DFT results

compound & space group & case & functional & remark & result \\
\hline
Pt5HgP & P4/mmm & r2SCAN structure & r2SCAN + Boltzmann transport with a constant mean free path & this method missed its lab check & effective carrier density derived from the magnitude of the averaged Hall coefficient at 295 K 1.61 ×10²² cm⁻³; μ$_{H}$/λ at 295 K (mean free path λ in nm) 2.49 cm²/(V s) \\
Co4 Sb12 Sn1 & Im-3, cubic & DFT-r2SCAN optimised crystal structure & HSE06 + Boltzmann transport with a constant mean free path & the same calculation in r2SCAN missed its lab check & effective carrier density derived from the magnitude of the averaged Hall coefficient at 295 K 1.66 ×10²² cm⁻³; μ$_{H}$/λ at 295 K (mean free path λ in nm) 1.38 cm²/(V s) \\
Ga2 La1 & P6/mmm, hexagonal & DFT-r2SCAN optimised crystal structure & r2SCAN+SOC + Boltzmann transport with a constant mean free path & the same calculation in r2SCAN missed its lab check; the lattice has imaginary phonons at 295 K in one or more functionals & effective carrier density derived from the magnitude of the averaged Hall coefficient at 295 K 16.5 ×10²² cm⁻³; μ$_{H}$/λ at 295 K (mean free path λ in nm) 0.203 cm²/(V s) \\
B1 C3 Lu3 & Cmcm, orthorhombic & structure optimized with r2SCAN, axes chosen so that c > b > a & LAK + Boltzmann transport with a constant mean free path & the same calculation in r2SCAN missed its lab check & effective carrier density derived from the magnitude of the averaged Hall coefficient at 295 K 1.23 ×10²² cm⁻³; μ$_{H}$/λ at 295 K (mean free path λ in nm) 0.805 cm²/(V s) \\
Heusler ScPd$_{2}$Sn & Fm-3m, cubic & DFT-r2SCAN optimised crystal structure & r2SCAN + Boltzmann transport with a constant mean free path & this method missed its lab check & effective carrier density derived from the magnitude of the averaged Hall coefficient at 295 K 1.63 ×10²² cm⁻³; μ$_{H}$/λ at 295 K (mean free path λ in nm) 2.74 cm²/(V s) \\
Co2 Si2 Y1 & I4/mmm, tetragonal & DFT-r2SCAN optimised crystal structure & HSE06 + Boltzmann transport with a constant mean free path & the same calculation in r2SCAN missed its lab check & effective carrier density derived from the magnitude of the averaged Hall coefficient at 295 K 2.36 ×10²² cm⁻³; μ$_{H}$/λ at 295 K (mean free path λ in nm) 1.65 cm²/(V s) \\
La1 Rh3 Si2 & Imma, orthorhombic & geometry optimized at the r²SCAN level, axis convention c < a < b & r2SCAN + Boltzmann transport with a constant mean free path & this method missed its lab check; so anisotropic that a polycrystal's value can lie far from the mean & effective carrier density derived from the magnitude of the averaged Hall coefficient at 295 K 0.298 ×10²² cm⁻³; μ$_{H}$/λ at 295 K (mean free path λ in nm) 5.29 cm²/(V s) \\
BaAg2 & P6/mmm & r2SCAN structure & PBEsol + Boltzmann transport with a constant mean free path & the same calculation in r2SCAN missed its lab check & effective carrier density derived from the magnitude of the averaged Hall coefficient at 295 K 0.831 ×10²² cm⁻³; μ$_{H}$/λ at 295 K (mean free path λ in nm) 3.38 cm²/(V s) \\
Sb2 Ti1 & I4/mcm, tetragonal & DFT-r2SCAN optimised crystal structure & PBEsol + Boltzmann transport with a constant mean free path & the same calculation in r2SCAN missed its lab check & effective carrier density derived from the magnitude of the averaged Hall coefficient at 295 K 0.189 ×10²² cm⁻³; μ$_{H}$/λ at 295 K (mean free path λ in nm) 4.64 cm²/(V s) \\
Hg2 Mg1 & I4/mmm, tetragonal & DFT-r2SCAN optimised crystal structure & r2SCAN+SOC + Boltzmann transport with a constant mean free path & the same calculation in r2SCAN missed its lab check & effective carrier density derived from the magnitude of the averaged Hall coefficient at 295 K 29.5 ×10²² cm⁻³; μ$_{H}$/λ at 295 K (mean free path λ in nm) 0.149 cm²/(V s) \\
In1 Pt2 Sr2 & C2/c, monoclinic & r2SCAN-optimized geometry with lattice parameters b < c < a & LAK + Boltzmann transport with a constant mean free path & the same calculation in r2SCAN missed its lab check & effective carrier density derived from the magnitude of the averaged Hall coefficient at 295 K 4.39 ×10²² cm⁻³; μ$_{H}$/λ at 295 K (mean free path λ in nm) 0.340 cm²/(V s) \\
Y4C5 & Pbam & r2SCAN structure, axes c < a < b & LAK + Boltzmann transport with a constant mean free path & the same calculation in r2SCAN missed its lab check & effective carrier density derived from the magnitude of the averaged Hall coefficient at 295 K 4.58 ×10²² cm⁻³; μ$_{H}$/λ at 295 K (mean free path λ in nm) 0.643 cm²/(V s) \\
P1 Pt1 Y1 & P-6m2, hexagonal & DFT-r2SCAN optimised crystal structure & r2SCAN+SOC + Boltzmann transport with a constant mean free path & the same calculation in r2SCAN missed its lab check & effective carrier density derived from the magnitude of the averaged Hall coefficient at 295 K 2.27 ×10²² cm⁻³; μ$_{H}$/λ at 295 K (mean free path λ in nm) 1.58 cm²/(V s) \\
Ba2 P3 Pd1 & P2$_{1}$/c, monoclinic & structure optimized with r2SCAN, axes chosen so that c > b > a & PBEsol + Boltzmann transport with a constant mean free path & the same calculation in r2SCAN missed its lab check; without dispersion, so weakly bound layers or chains may lie too far apart; so anisotropic that a polycrystal's value can lie far from the mean & effective carrier density derived from the magnitude of the averaged Hall coefficient at 295 K 5.18 ×10²² cm⁻³; μ$_{H}$/λ at 295 K (mean free path λ in nm) 0.257 cm²/(V s) \\
Sr3 Tl5 & Cmcm, orthorhombic & r2SCAN-relaxed structure, b < a < c & HSE06 + Boltzmann transport with a constant mean free path & the same calculation in r2SCAN missed its lab check & effective carrier density derived from the magnitude of the averaged Hall coefficient at 295 K 2.18 ×10²² cm⁻³; μ$_{H}$/λ at 295 K (mean free path λ in nm) 0.951 cm²/(V s) \\
C1 I1 Y1 & C2/m, monoclinic & r2SCAN-relaxed structure, b < a < c & LAK + Boltzmann transport with a constant mean free path & the same calculation in r2SCAN missed its lab check; without dispersion, so weakly bound layers or chains may lie too far apart; so anisotropic that a polycrystal's value can lie far from the mean; numerically unsure, as it hardly conducts in one direction & effective carrier density derived from the magnitude of the averaged Hall coefficient at 295 K 0.324 ×10²² cm⁻³ \\
Li2 Pt1 Sb1 & F-43m, cubic & DFT-r2SCAN optimised crystal structure & PBEsol + Boltzmann transport with a constant mean free path & the same calculation in r2SCAN missed its lab check & effective carrier density derived from the magnitude of the averaged Hall coefficient at 295 K 2.55 ×10²² cm⁻³; μ$_{H}$/λ at 295 K (mean free path λ in nm) 2.11 cm²/(V s) \\
B2 ScAl & - & DFT-r2SCAN optimised crystal structure & HSE06 + Boltzmann transport with a constant mean free path & the same calculation in r2SCAN missed its lab check & effective carrier density derived from the magnitude of the averaged Hall coefficient at 295 K 8.02 ×10²² cm⁻³; μ$_{H}$/λ at 295 K (mean free path λ in nm) 0.398 cm²/(V s) \\
TiRhSi & Pnma & r2SCAN structure, axes b < a < c & r2SCAN + Boltzmann transport with a constant mean free path & this method missed its lab check; the bands' parts of the mean Hall coefficient nearly cancel, so unequal scattering could change even its sign & effective carrier density derived from the magnitude of the averaged Hall coefficient at 295 K 8.62 ×10²² cm⁻³; μ$_{H}$/λ at 295 K (mean free path λ in nm) 0.472 cm²/(V s) \\
Ga3 Ta5 & I4/mcm, tetragonal & DFT-r2SCAN optimised crystal structure & r2SCAN + Boltzmann transport with a constant mean free path & this method missed its lab check; so anisotropic that a polycrystal's value can lie far from the mean & effective carrier density derived from the magnitude of the averaged Hall coefficient at 295 K 1.19 ×10²² cm⁻³; μ$_{H}$/λ at 295 K (mean free path λ in nm) 2.39 cm²/(V s) \\
bcc Rb & - & DFT-r2SCAN optimised crystal structure & r2SCAN+SOC + Boltzmann transport with a constant mean free path & the same calculation in r2SCAN missed its lab check & effective carrier density derived from the magnitude of the averaged Hall coefficient at 295 K 1.05 ×10²² cm⁻³; μ$_{H}$/λ at 295 K (mean free path λ in nm) 2.24 cm²/(V s) \\
Hf1 Re1 Si1 & P-62m, hexagonal & DFT-r2SCAN optimised crystal structure & r2SCAN + Boltzmann transport with a constant mean free path & this method missed its lab check; so anisotropic that a polycrystal's value can lie far from the mean & effective carrier density derived from the magnitude of the averaged Hall coefficient at 295 K 0.343 ×10²² cm⁻³; μ$_{H}$/λ at 295 K (mean free path λ in nm) 5.02 cm²/(V s) \\
K1 Na2 & P6$_{3}$/mmc, hexagonal & DFT-r2SCAN optimised crystal structure & r2SCAN + Boltzmann transport with a constant mean free path & this method missed its lab check; a lower, magnetic state may exist; the bands' parts of the mean Hall coefficient nearly cancel, so unequal scattering could change even its sign & effective carrier density derived from the magnitude of the averaged Hall coefficient at 295 K 2.01 ×10²² cm⁻³; μ$_{H}$/λ at 295 K (mean free path λ in nm) 1.35 cm²/(V s) \\
Au2 Y3 & P4/mbm, tetragonal & DFT-r2SCAN optimised crystal structure & LAK + Boltzmann transport with a constant mean free path & the same calculation in r2SCAN missed its lab check & effective carrier density derived from the magnitude of the averaged Hall coefficient at 295 K 2.83 ×10²² cm⁻³; μ$_{H}$/λ at 295 K (mean free path λ in nm) 0.908 cm²/(V s) \\
Ga3 La1 Pd2 & P6/mmm, hexagonal & DFT-r2SCAN optimised crystal structure & r2SCAN+SOC + Boltzmann transport with a constant mean free path & the same calculation in r2SCAN missed its lab check & effective carrier density derived from the magnitude of the averaged Hall coefficient at 295 K 5.00 ×10²² cm⁻³; μ$_{H}$/λ at 295 K (mean free path λ in nm) 1.01 cm²/(V s) \\
La2Sn5 & Cmmm & r2SCAN structure, axes a < c < b & r2SCAN+SOC + Boltzmann transport with a constant mean free path & the same calculation in r2SCAN missed its lab check; so anisotropic that a polycrystal's value can lie far from the mean & effective carrier density derived from the magnitude of the averaged Hall coefficient at 295 K 1.03 ×10²² cm⁻³; μ$_{H}$/λ at 295 K (mean free path λ in nm) 1.97 cm²/(V s) \\
Cu1 Hf1 Si2 & P4/nmm, tetragonal & DFT-r2SCAN optimised crystal structure & HSE06 + Boltzmann transport with a constant mean free path & the same calculation in r2SCAN missed its lab check & effective carrier density derived from the magnitude of the averaged Hall coefficient at 295 K 1.23 ×10²² cm⁻³; μ$_{H}$/λ at 295 K (mean free path λ in nm) 3.47 cm²/(V s) \\
Sc4Ir7Ge6 & Im-3m & r2SCAN structure & r2SCAN + Boltzmann transport with a constant mean free path & this method missed its lab check; the bands' parts of the mean Hall coefficient nearly cancel, so unequal scattering could change even its sign & effective carrier density derived from the magnitude of the averaged Hall coefficient at 295 K 9.55 ×10²² cm⁻³; μ$_{H}$/λ at 295 K (mean free path λ in nm) 0.258 cm²/(V s) \\
Ag1 Pb3 Zr5 & P6$_{3}$/mcm, hexagonal & DFT-r2SCAN optimised crystal structure & PBEsol + Boltzmann transport with a constant mean free path & the same calculation in r2SCAN missed its lab check; the mean Hall coefficient's sign depends on the scattering that is assumed; so anisotropic that a polycrystal's value can lie far from the mean & effective carrier density derived from the magnitude of the averaged Hall coefficient at 295 K 2.94 ×10²² cm⁻³; μ$_{H}$/λ at 295 K (mean free path λ in nm) 1.05 cm²/(V s) \\
Au5 Sr1 & P6/mmm, hexagonal & DFT-r2SCAN optimised crystal structure & PBEsol + Boltzmann transport with a constant mean free path & the same calculation in r2SCAN missed its lab check & effective carrier density derived from the magnitude of the averaged Hall coefficient at 295 K 1.85 ×10²² cm⁻³; μ$_{H}$/λ at 295 K (mean free path λ in nm) 2.46 cm²/(V s) \\
tetragonal Nb$_{5}$Ge$_{3}$ & - & DFT-r2SCAN optimised crystal structure & r2SCAN+SOC + Boltzmann transport with a constant mean free path & the same calculation in r2SCAN missed its lab check & effective carrier density derived from the magnitude of the averaged Hall coefficient at 295 K 1.75 ×10²² cm⁻³; μ$_{H}$/λ at 295 K (mean free path λ in nm) 1.49 cm²/(V s) \\
Rh3P2 & P-4m2 & r2SCAN structure & HSE06 + Boltzmann transport with a constant mean free path & the same calculation in r2SCAN missed its lab check; the lattice has imaginary phonons at 295 K in one or more functionals & effective carrier density derived from the magnitude of the averaged Hall coefficient at 295 K 14.9 ×10²² cm⁻³; μ$_{H}$/λ at 295 K (mean free path λ in nm) 0.263 cm²/(V s) \\